DFT results

| formula | symmetry | system | theory | remark | result |
|---|---|---|---|---|---|
| SrTaP2O8 | C2/m | - | TASK | - | density of states within about 0.4 eV of the Fermi level 0.215 states/eV per atom |
| Si2Ge3C | Imm2, No. 44 | - | optB88-vdW | - | density of states within about 0.4 eV of the Fermi level 0.048 states/eV per atom |
| Zr4Te3S | Pm | - | HSE06 | - | density of states within about 0.4 eV of the Fermi level 0.329 states/eV per atom; shear modulus (Hill average) 51.46 GPa; Young's modulus (Hill average) 130.7 GPa; highest zone-centre vibration of the computed cell 279.6 cm⁻¹; Poisson's ratio (Hill average) 0.269; longitudinal speed of sound in a polycrystal 4.794 km/s |
| ZrAuGe | P-6m2 | - | WC | - | density of states within about 0.4 eV of the Fermi level 0.492 states/eV per atom |
| In2B5N6P | R3m, No. 160 | fixed Ga2B5N6P cell | PBEsol | - | density of states within about 0.4 eV of the Fermi level 0.159 states/eV per atom |
| SrCaHg4 | Cm, No. 8 | - | HSE06 | - | density of states within about 0.4 eV of the Fermi level 0.470 states/eV per atom |
| SrNi2SiGe | Fmm2, No. 42 | - | HSE03 | - | density of states within about 0.4 eV of the Fermi level 0.463 states/eV per atom; energy of mixing from SrNi2Si2 and SrNi2Ge2 in the I4/mmm structure 0.031 meV/atom |
| Ba2TaNbO6 | Fm-3m, No. 225 | - | rMS-RPBEl | - | density of states within about 0.4 eV of the Fermi level 0.269 states/eV per atom; energy of mixing from BaNbO3 and BaTaO3 in the Pm-3m structure -6.948 meV/atom |
| Ir6Zn3Al2Ga | Immm, No. 71 | [001], [010] shear strain component = +3.6% | MS-PBEl | - | density of states within about 0.4 eV of the Fermi level 0.322 states/eV per atom |
| Al3Pb | Pm-3m, No. 221 | - | PBEsol | doubtful | density of states within about 0.4 eV of the Fermi level 0.481 states/eV per atom |
| VWP2 | P-3m1 | - | PBEsol | - | density of states within about 0.4 eV of the Fermi level 0.423 states/eV per atom |
| TaWNi | Ima2, No. 46 | - | MS-PBEl | - | density of states within about 0.4 eV of the Fermi level 0.797 states/eV per atom; energy of mixing from W2Ni and Ta2Ni in the I4/mcm structure -19.66 meV/atom |